Simulation summary

r²SCAN+rVV10 gives a wurtzite AlN(0001) film sandwiched between Hf-terminated HfN(111) electrodes under short-circuit conditions (thickness 8 cation planes, B1-HfN strained in plane to the ferroelectric, atomically sharp interfaces, monodomain) (remark: the same calculation in HSE06 missed its lab check) an electron Schottky barrier height with polarization pointing away from the interface of 0.65 eV, an EC − EF at the interface that the polarisation points towards of 2.29 eV, a p-type SBH (polarization away from the interface) of 4.31 eV and a hole Schottky barrier height with polarization pointing toward the interface of 2.67 eV.
PBEsol on r²SCAN+rVV10 geometries gives a shorted metal-ferroelectric-metal structure of Pca2_1 Hf0.5Zr0.5O2(001) with N-terminated WN(0001) as top and bottom electrodes (monodomain ordered-alloy ferroelectric 8 cation layers thick, NiAs-type WN constrained to its in-plane lattice, abrupt interfaces, polarization with respect to Fm-3m fluorite) (remark: the same calculation in HSE06 missed its lab check; the electrode is strained by up to 7.2%; the relaxation didn't fully converge; an electrode reconstructed) an electron Schottky barrier height with polarization pointing away from the interface of 1.13 eV, an EC − EF at the interface that the polarisation points towards of 2.48 eV, a p-type SBH (polarization away from the interface) of 2.95 eV and a hole Schottky barrier height with polarization pointing toward the interface of 1.60 eV.
TASK on r²SCAN+rVV10 geometries predicts that a shorted capacitor of wurtzite Al0.67Sc0.33N (0001) between Pt(111) electrodes (8 cation planes thick, ordered alloy with zigzag chains of the rarer cation, fcc Pt strained to fit the film, abrupt single-domain model) (remark: the same calculation in HSE06 missed its lab check) has an electron Schottky barrier height with polarization pointing away from the interface of 2.36 eV, an EC − EF at the interface that the polarisation points towards of 2.73 eV, a p-type SBH (polarization away from the interface) of 1.63 eV and a hole Schottky barrier height with polarization pointing toward the interface of 1.26 eV.
RPBE on r²SCAN+rVV10 geometries predicts that a short-circuited W(110)/Hf0.5Zr0.5O2(001)/W(110) capacitor with a polar Pca2_1 film (abrupt single-domain model, ordered alloy of 8 cation layers, bcc W coherently strained to the film, cubic fluorite as the polarization reference, full La substitution of the terminal cations and 1/2 O vacancies per terminal cation at the top interface, polarized upward) (remark: the same calculation in HSE06 missed its lab check) has an electron Schottky barrier height with polarization pointing away from the interface of 1.32 eV, an EC − EF at the interface that the polarisation points towards of 1.40 eV, a p-type SBH (polarization away from the interface) of 2.82 eV and a hole Schottky barrier height with polarization pointing toward the interface of 2.74 eV.
LDA on r²SCAN+rVV10 geometries predicts that a shorted capacitor of tetragonal (P4mm) PbTiO3 (001) between TiN(001) electrodes (16 cation planes thick, ending in TiO2 below and PbO above, rock-salt TiN strained to fit the film, abrupt single-domain model, polarized away from the top interface) (remark: the same calculation in HSE06 missed its lab check; the electrode is strained by up to 8.1%; sensitive to the k-mesh; carriers spilled into the film in r2SCAN+rVV10, so barriers and fields reflect a pinned band edge, not the interface) has an electron Schottky barrier height with polarization pointing away from the interface of -0.12 eV, an EC − EF at the interface that the polarisation points towards of -0.36 eV, a p-type SBH (polarization away from the interface) of 1.71 eV and a hole Schottky barrier height with polarization pointing toward the interface of 1.95 eV.
HSE06 band edges on the r²SCAN+rVV10 line-up gives (0001)-oriented wurtzite Zn0.67Mg0.33O between shorted (111)-oriented iridium electrodes (8-cation-layer monodomain film, zigzag-chain ordering of the minority cation, abrupt interfaces, face-centered cubic iridium strained to match) (remark: this method missed its lab check; a band edge is near the Fermi level in r2SCAN+rVV10, so carriers may spill into the film) an electron Schottky barrier height with polarization pointing away from the interface of 0.46 eV, an EC − EF at the interface that the polarisation points towards of 1.38 eV, a p-type SBH (polarization away from the interface) of 2.99 eV and a hole Schottky barrier height with polarization pointing toward the interface of 2.06 eV.
r²SCAN+rVV10 predicts that FE Hf0.5Zr0.5O2(111) (Pca2_1) between (111)-oriented palladium plates with no voltage across them (6 cation layers thick, ordered alloy, fcc Pd strained to match the film, abrupt interfaces, single domain, polarization relative to cubic fluorite) (remark: the same calculation in HSE06 missed its lab check) has an electron Schottky barrier height with polarization pointing away from the interface of 2.35 eV, an EC − EF at the interface that the polarisation points towards of 2.18 eV, a p-type SBH (polarization away from the interface) of 2.24 eV and a hole Schottky barrier height with polarization pointing toward the interface of 2.41 eV.
r²SCAN+rVV10 gives a shorted metal-ferroelectric-metal structure of Pca2_1 HfO2(001) with Ti-terminated TiN(111) as top and bottom electrodes (monodomain film of 6 cation layers, rocksalt TiN electrodes strained to the film lattice, sharp interfaces, P relative to cubic fluorite) (remark: the same calculation in HSE06 missed its lab check; the film is so thin that its interfaces distort its middle) an electron Schottky barrier height with polarization pointing away from the interface of 1.12 eV, an EC − EF at the interface that the polarisation points towards of 1.20 eV, a p-type SBH (polarization away from the interface) of 3.83 eV and a hole Schottky barrier height with polarization pointing toward the interface of 3.75 eV.